HSE06 run on V_O containing one H in amorphous In_1Ga_3Zn_2O_x (remark: a learned potential made the glass; not checked against measurements) finished: std. dev. over sites of the lowest single-hop barrier, H from metal to hydroxyl, charge +1 = 0.21 eV, site-to-site standard deviation of the lowest H hopping barrier, metal-to-metal hops, q = +1 = 0.81 eV
HSE06 run on V_O containing one H in amorphous In_1Ga_1Zn_2O_x (remark: a learned potential made the glass; not checked against measurements) finished: std. dev. over sites of the lowest single-hop barrier, H from metal to hydroxyl, charge +1 = 0.32 eV, site-to-site standard deviation of the lowest H hopping barrier, metal-to-metal hops, q = +1 = 0.74 eV
DD-PBE0 run on single H trapped at an O vacancy in amorphous In–Ga–O with an In:Ga cation ratio of 1:1 (remark: a learned potential made the glass; not checked against measurements; in r2SCAN it would probably ionise first at some sites) finished: std. dev. over sites of the lowest single-hop barrier, H from metal to hydroxyl, charge +1 = 0.31 eV, site-to-site standard deviation of the lowest H hopping barrier, metal-to-metal hops, q = +1 = 0.76 eV
DD-PBE0 run on H_i defect in amorphous In-Ga-Zn oxide, cation ratio In:Ga:Zn = 2:1:2 (remark: a learned potential made the glass; not checked against measurements; in r2SCAN it would probably ionise first at some sites) finished: site-to-site standard deviation of the lowest H hopping barrier, metal-to-metal hops, q = -1 = 0.30 eV
HISS run on single H trapped at an O vacancy in amorphous In–Zn–O with an In:Zn cation ratio of 1:5 (remark: a learned potential made the glass; not checked against measurements; in r2SCAN it would probably ionise first at some sites) finished: std. dev. over sites of the lowest single-hop barrier, H from metal to hydroxyl, charge +1 = 0.26 eV
DD-PBE0 run on an O vacancy in amorphous Ga-Zn oxide (Ga:Zn = 1:1) (remark: a learned potential made the glass; not checked against measurements) finished: SD over sites of the lowest one-hop vacancy diffusion barrier, charge state +2 = 0.40 eV
r2SCAN run on V_O-2H complex in a-InGaO with In:Ga = 1:5 (remark: a learned potential made the glass; not checked against measurements) finished: site-to-site standard deviation of the lowest H hopping barrier, metal-to-metal hops, q = 0 = 0.38 eV, σ over sites of the lowest single-hop ΔE‡ for 2 M–H → M–H + OH at q = 0 = 0.40 eV, std. dev. over sites of the lowest activation energy Ea for forming H₂ from two metal–hydrogen bonds in one step (charge 0) = 0.29 eV
HISS run on H_i defect in amorphous In-Zn oxide, cation ratio In:Zn = 2:1 (remark: a learned potential made the glass; not checked against measurements; only 9 of 32 sites gave a value; in r2SCAN it would probably ionise first at most sites; a larger cell would probably lower r2SCAN's barrier at most sites) finished: std. dev. over sites of the lowest single-hop barrier, H from metal to hydroxyl, charge -1 = 0.39 eV
HSE06 run on H interstitial in amorphous InGaZnO₄ (cooling rate 270 K/ps) (remark: a learned potential made the glass; not checked against measurements; in r2SCAN it would probably ionise first at some sites) finished: site-to-site standard deviation of the lowest H hopping barrier, metal-to-metal hops, q = -1 = 0.35 eV
HSE06 run on O vacancy in amorphous In–Ga–Zn–O with a cation ratio In:Ga:Zn of 5:1:3 (remark: a learned potential made the glass; not checked against measurements) finished: SD over sites of the lowest one-hop vacancy diffusion barrier, charge state +2 = 0.36 eV
HSE06 (relaxed in HSE06) run on single H trapped at an O vacancy in amorphous Ga–Zn–O with an Ga:Zn cation ratio of 2:1 (remark: a learned potential made the glass; not checked against measurements) finished: std. dev. over sites of the lowest single-hop barrier, H from metal to hydroxyl, charge +1 = 0.32 eV, site-to-site standard deviation of the lowest H hopping barrier, metal-to-metal hops, q = +1 = 0.65 eV
HSE06 (relaxed in HSE06) run on H_i defect in amorphous In-Ga-Zn oxide, cation ratio In:Ga:Zn = 1:4:1 (remark: a learned potential made the glass; not checked against measurements; in r2SCAN it would probably ionise first at some sites; a larger cell would probably lower r2SCAN's barrier at some sites) finished: std. dev. over sites of the lowest single-hop barrier, H from metal to hydroxyl, charge -1 = 0.42 eV
r2SCAN run on single H trapped at an O vacancy in amorphous In–Zn–O with an In:Zn cation ratio of 1:3 (remark: a learned potential made the glass; not checked against measurements; in r2SCAN it would probably ionise first at some sites) finished: std. dev. over sites of the lowest single-hop barrier, H from metal to hydroxyl, charge +1 = 0.28 eV
HSE06 (relaxed in HSE06) run on an O vacancy holding two H in amorphous In-Ga-Zn oxide (In:Ga:Zn = 4:2:3) (remark: a learned potential made the glass; not checked against measurements; in r2SCAN it would probably ionise first at some sites; a larger cell would probably lower r2SCAN's barrier at most sites) finished: std. dev. over sites of the lowest activation energy Ea for forming H₂ from two metal–hydrogen bonds in one step (charge 0) = 0.32 eV
r2SCAN run on V_O containing one H in amorphous In_3Ga_1Zn_1O_x (remark: a learned potential made the glass; not checked against measurements; in r2SCAN it would probably ionise first at some sites) finished: std. dev. over sites of the lowest single-hop barrier, H from metal to hydroxyl, charge +1 = 0.36 eV, site-to-site standard deviation of the lowest H hopping barrier, metal-to-metal hops, q = +1 = 0.63 eV
r2SCAN run on O-site vacancy in the amorphous phase of In₂O₃ (remark: a learned potential made the glass; not checked against measurements) finished: SD over sites of the lowest one-hop vacancy diffusion barrier, charge state +2 = 0.29 eV
HSE06 (relaxed in HSE06) run on oxygen vacancy (V_O) in amorphous gallium zinc oxide with Ga:Zn = 1:2 (remark: a learned potential made the glass; not checked against measurements) finished: SD over sites of the lowest one-hop vacancy diffusion barrier, charge state +2 = 0.32 eV
HSE06 run on H_i defect in amorphous In-Ga-Zn oxide, cation ratio In:Ga:Zn = 5:1:6 (remark: a learned potential made the glass; not checked against measurements) finished: standard deviation over sites of the lowest single-hop barrier for proton transfer to another O, charge +1 = 0.27 eV
r2SCAN run on interstitial H in amorphous In-Ga-Zn oxide (In:Ga:Zn = 1:3:6) (remark: a learned potential made the glass; not checked against measurements; in r2SCAN it would probably ionise first at some sites) finished: site-to-site standard deviation of the lowest H hopping barrier, metal-to-metal hops, q = -1 = 0.37 eV
HSE06 run on H_i defect in amorphous In-Ga oxide, cation ratio In:Ga = 1:2 (remark: a learned potential made the glass; not checked against measurements; in r2SCAN it would probably ionise first at some sites) finished: site-to-site standard deviation of the lowest H hopping barrier, metal-to-metal hops, q = -1 = 0.36 eV
DD-PBE0 run on H_i defect in amorphous In-Ga-Zn oxide, cation ratio In:Ga:Zn = 2:2:1 (remark: a learned potential made the glass; not checked against measurements; in r2SCAN it would probably ionise first at some sites) finished: site-to-site standard deviation of the lowest H hopping barrier, metal-to-metal hops, q = -1 = 0.30 eV
HISS run on H_i defect in amorphous In-Zn oxide, cation ratio In:Zn = 1:1 (remark: a learned potential made the glass; not checked against measurements; in r2SCAN it would probably ionise first at some sites; a larger cell would probably lower r2SCAN's barrier at some sites) finished: site-to-site standard deviation of the lowest H hopping barrier, metal-to-metal hops, q = -1 = 0.46 eV
HISS run on O vacancy in amorphous In–Ga–Zn–O with a cation ratio In:Ga:Zn of 1:2:1 (remark: a learned potential made the glass; not checked against measurements) finished: SD over sites of the lowest one-hop vacancy diffusion barrier, charge state +2 = 0.43 eV
HISS run on hydrogen interstitial in a-Ga₂O₃ (remark: a learned potential made the glass; not checked against measurements; in r2SCAN it would probably ionise first at some sites) finished: site-to-site standard deviation of the lowest H hopping barrier, metal-to-metal hops, q = -1 = 0.50 eV